Task: estimate the r²SCAN result for a Zn atom (bonded to 4 O; 2.42 Å from the defect) at interstitial H (charge +1; as a hydroxyl; nearest metals Zn at 2.3 Å, Zn at 2.4 Å, Zn at 2.4 Å, Zn at 2.6 Å and Zn at 2.6 Å) in non-crystalline In-Zn oxide of metal composition In:Zn = 1:3 (remark: such values missed their lab check; a learned potential made the glass; the sign means little, as η is near 1).
Answer: ⁶⁷Zn C_Q 15.1 MHz and quadrupole asymmetry parameter η 0.95